Calculations on tetragonal BeHgTe8Zn6 (P-42m, no. 111) with G0W0 with spin-orbit coupling yield a theoretical band gap of 1.99 eV. Calculations on the (11-21) surface of trigonal MoO6W (P3, no. 143) with r²SCAN+U (remark: may be polar) yield a surface energy per unit area of 0.82 J/m^2. With r²SCAN, we obtain for the (0001) surface of trigonal Ni2Pt7 (P-31m, no. 162) a workfunction of 5.27 eV. With r²SCAN, for its lowest face, we obtain for hexagonal Au2N3Ta4 (P63/mmc, no. 194) a γs of 1.37 J/m^2 and an electron work function of 4.84 eV. Calculations on TlMoSe2 (P63/mmc) with r²SCAN+rVV10 yield a V/N of 22.4 Å^3/atom. Calculations on rhombohedral BBr15F4GaRb15 (R3m, no. 160) with r²SCAN+rVV10 yield a bulk modulus B0 of 16 GPa. Calculations on rhombohedral F2HfN8Y8 (R-3m, no. 166) with r²SCAN+rVV10 yield a formation enthalpy of -2.35 eV atom⁻¹. Calculations on the (01-12) surface of trigonal BrCs2PrTe2 (P-3m1, no. 164) (against: GaAs) with band alignment (HSE06, as a correction to r²SCAN+rVV10) (remark: 4f levels left out) yield an electron injection barrier from GaAs at the most stable face (HSE06) of 1.42 eV, a HSE06 hole injection barrier from GaAs at the lowest-energy surface of -0.68 eV and a barrier height min(Φe, Φh) from GaAs at the HSE06 level of -0.68 eV. With HSE, we obtain for hexagonal AgAsCa2Se (P63/mmc, no. 194) a V/N of 24.4 Å^3/atom. Calculations on tetragonal CrIrO6W (P42nm, no. 102) with r²SCAN+U yield a G-modulus of 89 GPa and a tensile modulus of 239 GPa. Calculations on NaTaWSi4As2P6 (Pmma) with r²SCAN yield a magnetization M of 0.00 μ_B/atom. With HSE, we obtain for orthorhombic AsRh2Y (Pnma, no. 62) a theoretical band gap of 0.00 eV. With r²SCAN, we obtain for the (101) surface of tetragonal Ag3Hg2Zn2 (I4/mmm, no. 139) a workfunction of 4.14 eV. Calculations on Lu2Te3 (R-3m) with r²SCAN+D4 yield a bulk modulus B0 of 24 GPa. Calculations on monoclinic C8Hf4MgNb6Sn4 (P2/m, no. 10) with r²SCAN yield a G-modulus of 77 GPa and a tensile modulus of 195 GPa. With r²SCAN, we obtain for tetragonal Fe4GeSiTi2 (P4/mmm, no. 123) a theoretical band gap of 0.65 eV. With GGA-PBEsol, we obtain for orthorhombic K2O3Re (Immm, no. 71) a V/N of 17.7 Å^3/atom. Calculations on cubic inverse perovskite Ca3OSi with r²SCAN yield a formation enthalpy of -1.64 eV atom⁻¹. With RPBE, we obtain for the (001) surface of tetragonal SiW2 (P4/nmm, no. 129) (slab: large) a ΔE_H (RPBE) of -0.40 eV, a ΔE_Cl (RPBE) of -1.05 eV and a difference in energy of adsorption (H minus Cl) at the GGA-RPBE level of 0.65 eV. With HSE, we obtain for monoclinic Ba2O11Te2V2 (P21/m, no. 11) a theoretical smallest direct gap of 4.61 eV and a theoretical SOC-corrected band gap of 4.57 eV. Calculations on trigonal C15LiNb12S6Ti6 (P-31m, no. 162) with r²SCAN yield a formation enthalpy of -0.92 eV atom⁻¹. With r²SCAN+U, we obtain for monoclinic O13Si4V2 (C2, no. 5) a V/N of 15.6 Å^3/atom. With r²SCAN, we obtain for orthorhombic N2TiW (Imm2, no. 44) a V/N of 9.8 Å^3/atom. Calculations on rhombohedral In5Rh6Ta (R3m, no. 160) with r²SCAN yield a V/N of 18.2 Å^3/atom. With r²SCAN, we obtain for orthorhombic CsPt4Te2 (Cmmm, no. 65) a V/N of 24.8 Å^3/atom. Calculations on Ge2ON2 (Imm2) with r²SCAN+rVV10 yield a density ρ of 4.63 g/cm³, an energy relative to competing phases of 54 meV per atom and an E_coh of 4.79 eV atom⁻¹. Calculations on Zr2Co5AlB2 (P4/mbm) with r²SCAN yield a theoretical band gap of 0.00 eV. With r²SCAN, we obtain for V4O (P4/nmm) a density ρ of 6.18 g/cm³, an energy relative to competing phases of 30 meV per atom, an E_coh of 5.22 eV atom⁻¹ and a total density of states (TDOS) at EF of 0.86 per eV per atom. Calculations on Cs4Rb2C32Te9 (Pmm2) with r²SCAN+rVV10 yield a formation enthalpy of -0.25 eV atom⁻¹. Calculations on the (110) surface of tetragonal Ba2CdF2S2 (P42/nmc, no. 137) with r²SCAN yield a surface energy per unit area of 0.55 J/m^2. Calculations on orthorhombic MgNi2O3 (Immm, no. 71) with r²SCAN+U yield a formation enthalpy of -1.85 eV atom⁻¹. With HSE, we obtain for rhombohedral BiKTe2 (R-3m, no. 166) a theoretical smallest direct gap of 1.89 eV and a theoretical SOC-corrected band gap of 0.82 eV.